At the r²SCAN level, SrPdSi (space group P2_13, No. 198) shows a density of 5.30 g/cm³, a cohesive energy of 4.33 eV/atom and a states at Fermi level of 0.198 per eV per atom.
According to r²SCAN, ScAu2Zn (space group Fm-3m, No. 225) has a density of 12.05 g/cm³, an energy above competing phases of 30 meV/atom, a cohesive energy of 3.73 eV/atom and a states at Fermi level of 0.45 per eV per atom.